Computed values

At the ωB97M-V//r2SCAN+rVV10 level, the reaction OH* + aniline → NHPh* + H2O (surface group's replacement) on hydroxylated monoclinic ZrO2(-111), with 4.5 bridging OH per nm² (1.33 nm² cell) (remark: not checked against measurements; the product isn't quite the equation's) shows an overall reaction energy, from separated reactants to separated products of -0.02 eV, an energy change from separated reactants to products still adsorbed on the surface of -1.24 eV and a desorption energy of the gaseous product of 1.22 eV.